Computed values

compound	symmetry	functional	result
Al4AsSe3	I4/mmm	PBEsol	average DOS within approximately ±0.2 eV of the Fermi level 0.312 states/eV per atom; Hill shear modulus 36.12 GPa; E_Hill 93.77 GPa; c11 156.8 GPa; c12 39.57 GPa; c13 39.14 GPa
IrNiCuAl	F-43m	SCAN	average DOS within approximately ±0.2 eV of the Fermi level 0.434 states/eV per atom; avg. Fermi velocity v_F 4.739 10⁵ m/s